Calculated properties

compound  symmetry  case  theory  remark  surface energy σ [J/m^2]
Pb3 S2 Se3 Sn2  R3m  (112̄0) surface plane, 8.4 Å film  MS0  doubtful: it includes the strain energy of another functional's geometry  0.22
TaMoN2  P-6m2  (11-20) surface, 4.3 Å film  optB88-vdW  doubtful: it includes the strain energy of another functional's geometry  2.88
Ir8 Mg1  I4/mmm  (110) surface plane, 11.5 Å film  r²SCAN+D3(BJ)  -  3.52
AcCuTeO6  P312  (11-20) surface, 5.2 Å film  DFT (PBEsol)  -  0.86
strontium mononitride  C2/m  (001) surface plane, 6.6 Å film  DFT (PBEsol)  -  0.55
Ta2 Zr1  P6₃/mmc  (101̄0) surface plane, 14.4 Å film  DFT (PBEsol)  -  2.22
GaAl4As2Sb3  Cm  (010) surface, 4.2 Å film  r²SCAN+rVV10  doubtful: it includes the strain energy of another functional's geometry  0.66
Ir2 Mo1  Cmcm  (001) surface plane, 10.9 Å film  PET-OMat-S (machine-learned potential)  -  2.50
Ir8Co  I4/mmm  (100) surface, 4.0 Å film  DFT (PBEsol)  -  3.30
Fe2 Pt1 Ta1  I4̄m2  (100) surface plane, 5.6 Å film  optB88-vdW  doubtful: it includes the strain energy of another functional's geometry  2.91
Sc2S  P63/mmc  (10-10) surface, 5.9 Å film  r2SCAN meta-GGA  -  1.14
Ag1 Zn2 Zr1  Fm3̄m  (110) surface plane, 4.5 Å film  PET-OMat-S (machine-learned potential)  -  1.08
Al1 Co1 Ni1 Ta1  F4̄3m  (110) surface plane, 6.3 Å film  DFT-LDA  doubtful: it includes the strain energy of another functional's geometry  2.32
Ta2RuPt  C2/m  (001) surface, 9.7 Å film  HISS+SOC  doubtful: it includes the strain energy of another functional's geometry  2.47
Ag3 Au1 Se2  R32  (101̄0) surface plane, 6.3 Å film  PET-OMAD-S (machine-learned potential)  -  0.22
Mn1 N3 Zn2  Cmc2₁  (100) surface plane, 9.4 Å film  PET-OMat-S (machine-learned potential)  not the ground state  0.99